Relaxed structures from a DFT study of the aqueous equilibrium [Sr(C5H7O2)(H2O)6]⁺ ⇌ [Sr(C5H7O2)(OH)(H2O)5] + H⁺; ligand, in any protonation state: acetylacetonate

They can include metastable forms and fragments. Learned potentials proposed many of the starting structures.

A dissolved species (5 C, 22 H, 10 O and 1 Sr atoms, singlet), relaxed in B3LYP-D4 in a continuum of water:
38
pbc="F F F"
Sr 0.319 1.385 -0.592
C -0.601 -4.71 0.02
C -0.238 -3.255 0.225
O 0.243 -2.646 -0.79
C -0.471 -2.683 1.494
C -0.155 -1.373 1.927
C -0.523 -0.983 3.343
O 0.43 -0.489 1.226
H 0.302 -5.266 -0.284
H -1.026 -5.177 0.918
H -1.322 -4.791 -0.809
H -0.932 -3.334 2.237
H -1.186 -0.103 3.31
H -1.02 -1.79 3.897
H 0.388 -0.679 3.885
O 1.946 -0.605 -1.276
O -1.298 -0.5 -1.455
O -2.071 1.658 0.979
O 1.082 2.017 1.949
O -1.742 2.835 -1.27
O 0.354 4.184 -0.728
O 0.638 1.668 -3.195
O 2.826 2.227 -0.812
H 2.2 -0.736 -2.201
H 1.401 -1.397 -1.037
H -1.54 -0.526 -2.392
H -0.808 -1.342 -1.286
H -2.186 2.121 0.086
H -2.584 0.839 0.92
H 0.859 1.061 2.047
H 0.443 2.487 2.505
H -2.225 2.726 -2.1
H -0.542 3.865 -1.079
H 0.829 4.538 -1.494
H 1.521 1.852 -3.551
H 0.056 2.309 -3.633
H 3.528 1.582 -0.635
H 3.103 3.031 -0.348

A dissolved species (5 C, 18 H, 8 O and 1 Sr atoms, singlet), relaxed in B3LYP-D4 in a continuum of water:
32
pbc="F F F"
Sr 0.46 -1.193 0.219
C 0.934 2.653 -2.71
C 0.406 1.895 -1.51
O 0.81 0.699 -1.37
C -0.489 2.562 -0.638
C -1.082 2.024 0.524
C -2.023 2.895 1.327
O -0.885 0.844 0.959
H 2.036 2.684 -2.663
H 0.547 3.679 -2.775
H 0.667 2.106 -3.63
H -0.746 3.591 -0.891
H -1.64 2.989 2.357
H -2.151 3.897 0.897
H -3.007 2.401 1.394
O -1.877 -1.622 -0.906
O 1.906 -0.185 2.154
O 2.754 -2.013 -0.441
O 0.981 -2.65 -2.144
O 0.323 -3.722 0.97
O -1.16 -1.331 2.455
H 1.828 -2.49 -1.583
H 3.459 -1.438 -0.768
H 2.736 -0.601 2.434
H 1.085 -4.307 0.835
H -2.69 -1.273 -0.509
H -1.991 -1.827 2.429
H 1.528 0.193 2.962
H 0.828 -3.606 -2.126
H -1.392 -0.415 2.185
H -2.131 -2.478 -1.283
H -0.023 -3.961 1.844

A dissolved species (5 C, 16 H, 7 O and 1 Sr atoms, singlet), relaxed in B3LYP-D4 in a continuum of water:
29
pbc="F F F"
Sr 0.954 -0.216 0.871
C -3.634 1.046 0.119
C -2.235 0.617 -0.269
O -1.386 0.523 0.675
C -1.967 0.354 -1.632
C -0.729 -0.046 -2.187
C -0.649 -0.262 -3.683
O 0.34 -0.242 -1.526
H -3.586 2.03 0.616
H -4.04 0.333 0.856
H -4.317 1.108 -0.738
H -2.797 0.48 -2.328
H 0.119 0.408 -4.104
H -0.319 -1.295 -3.883
H -1.604 -0.082 -4.194
O 1.903 2.295 0.709
O 3.169 -1.017 -0.186
O 2.223 -1.16 3.088
O -0.106 -2.548 1.174
O 1.305 1.238 2.976
H 0.648 1.602 3.584
H 3.391 -0.962 -1.128
H -0.768 -2.923 0.573
H 2.847 2.485 0.604
H 3.187 -1.199 3.161
H 4.01 -1.181 0.267
H 1.963 -0.204 3.298
H 1.754 2.131 1.697
H 0.326 -3.311 1.587

A dissolved species (5 C, 14 H, 6 O and 1 Sr atoms, singlet), relaxed in B3LYP-D4 in a continuum of water:
26
pbc="F F F"
Sr -1.262 0.16 0.609
C 2.901 -2.221 0.536
C 1.861 -1.237 0.051
O 0.805 -1.13 0.757
C 2.121 -0.509 -1.132
C 1.272 0.446 -1.737
C 1.738 1.122 -3.007
O 0.127 0.791 -1.295
H 2.45 -3.226 0.593
H 3.209 -1.949 1.559
H 3.788 -2.26 -0.11
H 3.071 -0.704 -1.628
H 1.005 0.932 -3.809
H 2.729 0.782 -3.335
H 1.764 2.213 -2.848
O -2.982 -1.537 -0.203
O -3.059 2.076 0.11
O -1.374 2.199 2.071
O -1.763 -0.085 3.219
H -2.841 -2.482 -0.369
H -3.94 -1.403 -0.278
H -3.993 2.027 0.364
H -2.562 2.405 0.92
H -0.753 2.903 2.3
H -2.65 -0.22 3.584
H -1.662 0.908 3.079

A dissolved species with 12 outer waters (5 C, 42 H, 20 O and 1 Sr atoms, singlet), relaxed in B3LYP-D4 in a continuum of water:
68
pbc="F F F"
Sr 0.544 0.015 -0.021
C 0.775 3.601 -3.272
C 0.385 2.945 -1.964
O 0.99 1.877 -1.654
C -0.606 3.576 -1.167
C -0.993 3.184 0.127
C -1.97 4.047 0.893
O -0.558 2.144 0.732
H 1.836 3.9 -3.218
H 0.167 4.484 -3.506
H 0.687 2.867 -4.088
H -1.054 4.488 -1.563
H -1.479 4.424 1.806
H -2.336 4.899 0.306
H -2.823 3.431 1.218
O -1.62 -0.324 -1.533
O 1.42 -0.074 2.526
O 3.05 -0.484 -0.464
O 1.35 -1.189 -2.417
O 0.682 -2.661 0.409
O -1.541 -0.984 1.493
H 2.163 -1.074 -1.863
H 3.672 0.062 -0.966
H 2.408 -0.176 2.482
H 1.587 -2.971 0.166
H -2.415 0.092 -1.114
H -1.998 -1.61 0.91
H 1.084 -0.901 2.93
H 1.228 -2.151 -2.575
H -2.253 -0.374 1.813
H -1.766 -1.295 -1.514
H 0.58 -2.835 1.366
O 3.322 -3.038 -0.193
H 3.328 -2.033 -0.377
H 3.63 -3.471 -1.002
O 0.894 0.059 -4.845
H -0.015 0.38 -4.655
H 1.154 -0.372 -4
O -2.437 2.191 4.279
H -2.503 1.755 5.141
H -1.472 2.157 4.036
O -3.695 1.057 -0.436
H -3.676 1.001 0.547
H -4.583 0.767 -0.69
O 0.087 2.22 3.339
H 0.62 1.395 3.291
H -0.214 2.307 2.397
O 4.049 -0.361 1.996
H 4.297 -1.289 2.197
H 3.728 -0.398 1.041
O -1.424 -3.116 -1.256
H -2.099 -3.722 -0.914
H -0.724 -3.063 -0.558
O 4.583 -3.151 2.227
H 4.145 -3.231 1.343
H 3.978 -3.587 2.846
O 0.049 -2.428 3.129
H -0.303 -2.926 3.881
H -0.714 -1.954 2.715
O -1.666 0.873 -4.008
H -1.663 0.408 -3.135
H -2.395 0.47 -4.502
O -3.52 0.703 2.31
H -4.278 0.228 2.681
H -3.167 1.27 3.049
O 0.595 -3.797 -3.036
H 1.096 -4.529 -2.645
H -0.204 -3.708 -2.468

A dissolved species with 12 outer waters (5 C, 46 H, 22 O and 1 Sr atoms, singlet), relaxed in B3LYP-D4 in a continuum of water:
74
pbc="F F F"
Sr 0.112 0.356 0.519
C -0.618 -5.799 0.94
C -0.32 -4.335 1.157
O -0.274 -3.606 0.102
C -0.121 -3.865 2.466
C 0.204 -2.537 2.856
C 0.358 -2.245 4.334
O 0.383 -1.571 2.06
H 0.153 -6.23 0.28
H -0.655 -6.372 1.875
H -1.582 -5.9 0.412
H -0.215 -4.598 3.267
H -0.372 -1.47 4.622
H 0.213 -3.131 4.966
H 1.362 -1.827 4.518
O 1.382 -1.661 -0.765
O -1.786 -1.348 -0.159
O -2.99 0.341 1.787
O 0.363 1.565 2.825
O -1.631 2.167 0.299
O 0.079 4.155 -0.251
O 0.26 0.989 -2.067
O 2.562 1.31 0.419
H 1.131 -1.691 -1.71
H 0.89 -2.413 -0.35
H -2.092 -1.328 -1.094
H -1.323 -2.212 -0.042
H -2.593 1.094 1.27
H -2.826 -0.428 1.207
H 1.282 1.877 2.948
H -0.181 2.351 3.075
H -2.073 2.093 -0.563
H -0.554 3.398 -0.054
H 0.773 3.782 -0.832
H 0.437 0.217 -2.642
H 0.982 1.64 -2.212
H 3.207 0.57 0.304
H 2.835 1.825 1.215
O -0.249 -4.3 -2.49
H -0.311 -4.136 -1.512
H -0.051 -3.417 -2.86
O 0.186 -1.55 -3.349
H 0.42 -1.55 -4.29
H -0.794 -1.409 -3.305
O 2.166 2.903 -1.738
H 2.937 3.244 -2.214
H 2.51 2.375 -0.974
O 2.869 2.856 2.647
H 3.647 3.071 3.182
H 2.408 3.711 2.453
O -0.896 3.924 3.523
H -1.661 4.004 2.9
H -0.173 4.426 3.088
O -2.438 -1.063 -2.84
H -2.561 -0.077 -2.862
H -3.201 -1.452 -3.293
O -2.932 3.948 1.686
H -2.452 3.271 1.097
H -2.942 4.771 1.176
O 3.923 -1.021 -0.03
H 3.063 -1.376 -0.367
H 4.525 -1.045 -0.789
O -2.36 1.611 -2.601
H -1.383 1.533 -2.492
H -2.504 2.234 -3.349
O 1.246 4.941 2.018
H 0.831 4.687 1.142
H 1.514 5.868 1.931
O -2.868 3.386 -4.686
H -2.624 3.035 -5.557
H -2.354 4.205 -4.603
O 1.93 -5.945 -2.728
H 2.651 -5.505 -2.254
H 1.161 -5.326 -2.644
